When Si in place of C close to the boundary between the SiO2 film and the 4H-SiC(11-20) substrate (0.3 Å into the 4H-SiC from interface 2, at a site bonded to 1 O + 3 Si) is calculated with DFT-HSE06 (remark: one site in one model; shallow levels aren't counted; includes a wider rearrangement of the stack; its depth differs with its charge), the lowest-formation-energy charge state with the Fermi level at the valence band edge of 4H-SiC is 2 e and the most stable charge state when E_F lies at the CBM of 4H-SiC is 0.00 e.

When an O-vacancy defect near the Al2O3–4H-SiC(0001) interface (3.4 Å from the Si-face 4H-SiC (0001) interface (interface 1) into the amorphous Al2O3, bonded to 3 Al) is calculated with TASK (remark: one site in one model; shallow levels aren't counted; includes a wider rearrangement of the stack; a lower structure may be missing), the lowest-formation-energy charge state with the Fermi level at the valence band edge of 4H-SiC is 2 e and the most stable charge state when E_F lies at the CBM of 4H-SiC is 0.00 e.